Computed values

When a neutral O interstitial in Cs2Li4AsSb [Pmm2] (32-atom cell, from the pure elements) is calculated with DFT (PBEsol), the defect formation enthalpy ΔHf is -2.51 eV.
When neutral As on the Ga site (site 4 of 6) in triclinic ordered In0.25Ga0.75P0.375As0.625 [P1, triclinic] (32-atom supercell, referenced to the pure elements) is calculated with DFT (PBEsol), the defect formation enthalpy ΔHf is 2.05 eV.
When a neutral B interstitial in NiCu2 [P-3m1] (27-atom cell, Cu-rich) is calculated with r2SCAN+rVV10, the defect formation enthalpy ΔHf is 0.66 eV.
We ran r2SCAN+rVV10 on a neutral Ti vacancy in TiSi4C5 [Imm2] (50-atom cell, from the pure elements) (remark: doubtful: it includes the strain energy of another functional's geometry) and found that its defect formation enthalpy ΔHf is 6.74 eV.
When the neutral Ag vacancy (site 1 of 2) in orthorhombic Ag3GaAl2 [Pmmn, orthorhombic] (24-atom supercell, referenced to the pure elements) is calculated with mBEEF (remark: doubtful: it includes the strain energy of another functional's geometry), the defect formation enthalpy ΔHf is 0.74 eV.
When neutral Se on the Te site (next to 3 Cd and 1 Mg) in monoclinic ordered Mg0.2Cd0.8Se0.4Te0.6 [Cm, monoclinic] (30-atom supercell, referenced to the pure elements) is calculated with HSE06 hybrid DFT, the defect formation enthalpy ΔHf is -0.39 eV.
We ran DFT (PBEsol) on the neutral Zn vacancy (next to 1 Ir, 1 La and 12 Zn) in triclinic LaIrZn11 [P-1, triclinic] (26-atom supercell, referenced to the pure elements) and found that its defect formation enthalpy ΔHf is 1.18 eV.
We ran PET-OMat-S (machine-learned potential) on neutral Rh on the Fe site in tetragonal SrFeRhAs2 [I-4m2, tetragonal] (25-atom supercell, referenced to the pure elements) and found that its defect formation enthalpy ΔHf is -0.87 eV.
We ran DFT (PBEsol) on the neutral O interstitial in monoclinic GaB2P3 [Cm, monoclinic] (24-atom supercell, referenced to the pure elements) and found that its defect formation enthalpy ΔHf is -1.74 eV.
When the neutral W vacancy (10-fold site) in monoclinic NbW2S3Te3 [Cm, monoclinic] (27-atom supercell, referenced to the pure elements) is calculated with r2SCAN+rVV10, the defect formation enthalpy ΔHf is 3.41 eV.
We ran DFT (PBEsol) on the neutral C vacancy in orthorhombic SnSi3CGe3 [Pmm2, orthorhombic] (32-atom supercell, referenced to the pure elements) and found that its defect formation enthalpy ΔHf is -0.20 eV.
When the neutral Hf vacancy in trigonal Hf3Zr3NiBi2 [P31m, trigonal] (27-atom supercell, referenced to the pure elements) is calculated with SCAN (remark: doubtful: it includes the strain energy of another functional's geometry), the defect formation enthalpy ΔHf is 2.94 eV.
We ran r2SCAN meta-GGA on a neutral P self-interstitial in monoclinic ordered Ta0.5Nb0.5P [Pc, monoclinic] (32-atom supercell, referenced to the pure elements) (remark: doubtful) and found that its defect formation enthalpy ΔHf is 4.02 eV.
When a neutral Ga self-interstitial in monoclinic ordered Sc0.25Ga0.125Al0.625N [Cm, monoclinic] (32-atom supercell, referenced to the pure elements) is calculated with WC (remark: doubtful: it includes the strain energy of another functional's geometry), the defect formation enthalpy ΔHf is 7.75 eV.
When the neutral Pt vacancy in tetragonal Pt2CuZn [P4/mmm, tetragonal] (32-atom supercell, referenced to the pure elements) is calculated with HSE06 hybrid DFT (remark: doubtful: it includes the strain energy of another functional's geometry), the defect formation enthalpy ΔHf is 1.79 eV.
We ran HSE06 hybrid DFT on a neutral Pd vacancy (site 2 of 5) in MnPd14Au [P4/mmm] (32-atom cell, from the pure elements) (remark: doubtful: it includes the strain energy of another functional's geometry) and found that its defect formation enthalpy ΔHf is 1.04 eV.
We ran r2SCAN meta-GGA on a neutral Mg vacancy in Ba5Sr5Mg2 [C2/m] (36-atom cell, from the pure elements) and found that its defect formation enthalpy ΔHf is 0.62 eV.
When the neutral Br vacancy in trigonal YInSnBr6 [P312, trigonal] (27-atom supercell, referenced to the pure elements) is calculated with HSE06 hybrid DFT, the defect formation enthalpy ΔHf is 3.13 eV.
We ran r2SCAN meta-GGA on neutral Al on the Y site (13-fold site) in trigonal Y9Al3N2 [P-3m1, trigonal] (28-atom supercell, referenced to the pure elements) and found that its defect formation enthalpy ΔHf is 0.36 eV.
When neutral Ge on the Sn site (next to 2 Ge and 2 Sn) in orthorhombic ordered Sn0.375Si0.125Ge0.5 [Amm2, orthorhombic] (32-atom supercell, referenced to the pure elements) is calculated with MACE-MPA-0 (machine-learned potential), the defect formation enthalpy ΔHf is -0.18 eV.
We ran DFT (PBEsol) on a neutral Sn self-interstitial in trigonal Au2CuSn3 [P312, trigonal] (36-atom supercell, referenced to the pure elements) and found that its defect formation enthalpy ΔHf is 0.93 eV.
We ran r2SCAN meta-GGA on the neutral Sn vacancy in a sheet of Cu2SnCl6 (36-atom supercell, referenced to the pure elements) and found that its defect formation enthalpy ΔHf is 2.37 eV.
When the neutral Li interstitial in monoclinic ordered CaSn0.5Ge0.5Se2 [P2/m, monoclinic] (32-atom supercell, referenced to the pure elements) is calculated with r2SCAN+SOC (remark: doubtful: it includes the strain energy of another functional's geometry), the defect formation enthalpy ΔHf is 0.03 eV.
When neutral Al on the Sb site (site 2 of 2) in rhombohedral ordered AlAs0.6Sb0.4 [R3m, rhombohedral] (40-atom supercell, referenced to the pure elements) is calculated with DFT (PBEsol) (remark: doubtful), the defect formation enthalpy ΔHf is 1.97 eV.
We ran r2SCAN meta-GGA on the neutral O interstitial in tetragonal Y3ScIr4 [P4/mmm, tetragonal] (32-atom supercell, referenced to the pure elements) and found that its defect formation enthalpy ΔHf is -3.23 eV.
We ran MACE-MPA-0 (machine-learned potential) on the neutral Au vacancy (site 3 of 3) in tetragonal Mg2Sc2Au3Zn [P-4m2, tetragonal] (32-atom supercell, referenced to the pure elements) and found that its defect formation enthalpy ΔHf is 1.98 eV.
We ran PET-OMAD-S (machine-learned potential) on neutral Al on the Ti site in tetragonal ordered Hf0.5Ti0.5Al [P4/mmm, tetragonal] (32-atom supercell, referenced to the pure elements) and found that its defect formation enthalpy ΔHf is 0.03 eV.
When the neutral Sb vacancy (next to 3 Sn) in monoclinic BaGaSnSb3 [P2_1/m, monoclinic] (24-atom supercell, referenced to the pure elements) is calculated with HSE06 hybrid DFT (remark: doubtful: it includes the strain energy of another functional's geometry), the defect formation enthalpy ΔHf is 1.33 eV.
When the neutral H interstitial in monoclinic CoPt4Ni3Si4 [Pm, monoclinic] (24-atom supercell, referenced to the pure elements) is calculated with OFR2 (remark: doubtful: it includes the strain energy of another functional's geometry), the defect formation enthalpy ΔHf is 0.89 eV.
When the neutral Sb vacancy (site 3 of 3) in tetragonal Ba2Rh3PdSb4 [P-4m2, tetragonal] (30-atom supercell, referenced to the pure elements) is calculated with rMS-RPBEl (remark: doubtful: it includes the strain energy of another functional's geometry), the defect formation enthalpy ΔHf is 2.54 eV.
We ran DFT (PBEsol) on a neutral Ag vacancy in Pd6Au2Ag [C2/m] (36-atom cell, from the pure elements) and found that its defect formation enthalpy ΔHf is 1.52 eV.
We ran DFT (PBEsol) on the neutral S vacancy (site 1 of 2) in monoclinic AgAuS2 [P2_1/c, monoclinic] (32-atom supercell, referenced to the pure elements) and found that its defect formation enthalpy ΔHf is 1.68 eV.